## monoclinic SrCa4O5 (strontium calcium oxide) (space group C2/m, No. 12)
r2SCAN0 results
static εr: 13.7

## monoclinic TlIn5S7 (thallium indium sulfide) (space group P2_1/m, No. 11)
r2SCAN+rVV10 results
K0: 50 GPa

## In2AlN3 (space group Cmc21)
HSEsol results
electronic contribution to the dielectric constant: 5.57
minimum optical phonon frequency at q = 0: 108 cm⁻¹
highest optical phonon frequency for q → 0 including the nonanalytic term: 776 cm⁻¹

## M'-type terbium tantalate
HSE06 results
density ρ: 9.04 g cm⁻³
E_hull (compound itself excluded from the hull): -64 meV per atom